Compound; Symmetry; Method; Mean plasma energy ħω_p [eV]
Fe2CoRh; Fm-3m, cubic; r²SCAN, from the Fermi surface; 6.46
Mo2NiRuP2; P-62m, hexagonal; r²SCAN, from the Fermi surface; 1.44
TbPd6Au; Fm-3m, cubic; r²SCAN, from the Fermi surface; 4.67
CoRh; Pm-3m, cubic; r²SCAN, from the Fermi surface; 6.94